{"formula": "orthorhombic tungsten diboride", "sg": "Pmmn, no. 59", "xc": "DFT (r2SCAN)", "remark": "without LO-TO splitting", "top zone-centre optical mode [cm⁻¹]": 787}
{"formula": "monoclinic Pt2SiGe2", "sg": "Cm, no. 8", "xc": "PET-OMat-S (machine-learned potential)", "remark": "without LO-TO splitting", "top zone-centre optical mode [cm⁻¹]": 369}
{"formula": "K2AuAgS2", "sg": "C2/m", "xc": "SevenNet-l3i5 (machine-learned potential)", "remark": "without LO-TO splitting", "top zone-centre optical mode [cm⁻¹]": 357}
{"formula": "tetragonal KNaZn2P2", "sg": "P4mm, no. 99", "case": "lattice parameters set to RbNaZn2P2 values", "xc": "DFT (LDA)", "remark": "without LO-TO splitting", "top zone-centre optical mode [cm⁻¹]": 296}
{"formula": "rhombohedral Cd3Zn4S7", "sg": "R3m, no. 160", "xc": "SevenNet-l3i5 (machine-learned potential)", "remark": "without LO-TO splitting", "top zone-centre optical mode [cm⁻¹]": 315}
{"formula": "antifluorite dimagnesium carbide", "case": "biaxially strained by +1.5% in the (001) plane", "xc": "vdW-DF-cx", "remark": "without LO-TO splitting", "top zone-centre optical mode [cm⁻¹]": 373}
{"formula": "tetragonal HfTaO4", "sg": "I4_1md, no. 109", "xc": "DFT (r2SCAN)", "remark": "without LO-TO splitting", "top zone-centre optical mode [cm⁻¹]": 687}
{"formula": "rhombohedral SrVF6", "sg": "R-3m, no. 166", "case": "(11-20) biaxial strain, ε∥ = +2%, ε⊥ = 0", "xc": "DFT (r2SCAN)", "remark": "doubtful: the cells may differ in a second way, such as a distortion that only some of them made, so their differences needn't come from the stated change; without LO-TO splitting", "top zone-centre optical mode [cm⁻¹]": 621}